Computed values

Cr5Al (C2/m); HSE06; E_f: 0.82 eV atom⁻¹
Ni2CoTaO6 (R3); PBEsol; E_f: -1.46 eV atom⁻¹
Ag3Cu2NiIn2 (No. 160); PBEsol; E_f: 0.02 eV atom⁻¹
TiIr (No. 221); rSCAN (remark: doubtful: it includes the strain energy of another functional's geometry); E_f: -0.82 eV atom⁻¹
Cd2SnS2Te (No. 156); PET-MAD-S 1.6 (machine-learned potential); E_f: -0.51 eV atom⁻¹
C6H8N2 (No. 14); r2SCAN+D3(BJ); E_f: -0.09 eV atom⁻¹
AlPbTe3 (No. 162); r2SCAN+D3(BJ); E_f: -0.19 eV atom⁻¹
Co3PdNi4 (No. 25); PET-OMat-S (machine-learned potential); E_f: 0.03 eV atom⁻¹
Hf3S4SeTe (No. 156); r2SCAN+D3(BJ); E_f: -1.67 eV atom⁻¹
Ca2LaNbO6 (C2/m); PBEsol; E_f: -3.12 eV atom⁻¹
HfWNbC3 (No. 156); MACE-MPA-0 (machine-learned potential); E_f: -0.51 eV atom⁻¹
Cr5Re2 (I4/mmm); WC (remark: doubtful: it includes the strain energy of another functional's geometry); E_f: 0.04 eV atom⁻¹
CaGeF6 (P-31c); PBEsol; E_f: -3.06 eV atom⁻¹
InPS (No. 12); HSE06+D3(BJ); E_f: -0.32 eV atom⁻¹
Mg2Co2Ga3 (C2/m); r2SCAN; E_f: -0.16 eV atom⁻¹
WMoAuAl5 (No. 25); LDA; E_f: -0.28 eV atom⁻¹
Si7Ge5 (Cm); PBEsol; E_f: 0.20 eV atom⁻¹
AgCu5P (No. 123); revTPSS; E_f: 0.06 eV atom⁻¹
KLiSn4Cl10 (No. 97); MACE-MPA-0 (machine-learned potential); E_f: -1.30 eV atom⁻¹
CaGa2Te4 (Cccm); r2SCAN; E_f: -0.81 eV atom⁻¹
Sc8Sn4TeSe3 (No. 166); AM05 (remark: doubtful: it includes the strain energy of another functional's geometry); E_f: -1.01 eV atom⁻¹
NbHf2SiC4 (No. 156); MACE-MPA-0 (machine-learned potential); E_f: -0.09 eV atom⁻¹
Y4SeTe2 (No. 166); MACE-MPA-0 (machine-learned potential); E_f: -1.25 eV atom⁻¹
MnFe2PtNi2 (No. 47); SevenNet-l3i5 (machine-learned potential) (remark: doubtful: it relaxed to a cell whose proportions differ from the given one's by over 8%); E_f: -0.16 eV atom⁻¹
InGa2BSb4 (No. 160); HSE06; E_f: 0.07 eV atom⁻¹
CdHg2ZnTe4 (No. 160); PBEsol; E_f: -0.13 eV atom⁻¹
BiCuO2 (No. 166); PBEsol; E_f: -0.84 eV atom⁻¹
Ba2AgCd4Al3 (P-4m2); rev-vdW-DF2 (remark: doubtful: it includes the strain energy of another functional's geometry); E_f: -0.23 eV atom⁻¹
Cs4CdIn2Cl12 (No. 166); MS0; E_f: -1.66 eV atom⁻¹
Y2Ag2Al3 (No. 12); LDA (remark: doubtful: it includes the strain energy of another functional's geometry); E_f: -0.44 eV atom⁻¹
In3Al2N2As3 (No. 160); HSE06 (remark: doubtful: it includes the strain energy of another functional's geometry); E_f: -0.22 eV atom⁻¹
MnFe4Pt2Ni (No. 10), P2/m ordered phase; MACE-MPA-0 (machine-learned potential); E_f: -0.11 eV atom⁻¹